First-principles data

crystal & method & remark & C–H distance in the transition state, breaking bond [Å] & transition-state H–O distance for the bond being formed [Å] & ν$_{imag}$ of the transition state (magnitude, slab frozen) [cm-1] & transition-state net Bader charge of the adsorbate [e] & ZPE correction to the forward barrier [eV] \\
\hline
reaction CH$_3$C(O)O* + O* → CH$_2$C(O)O* + OH* on the Ni(111) surface & rev-vdW-DF2 & the barrier may be too low, as DFT didn't follow the whole path & 2.76 & 0.98 & 26 & -1.48 & -0.08 \\